Ag₃Au [R3̄m], (112̄0) surface, 8.6-Å-thick slab | GGA-PBEsol | E_surf: 1.2 J/m²
InAlPAs [R3m] | HSE | theoretical minimum vertical band gap: 1.405 eV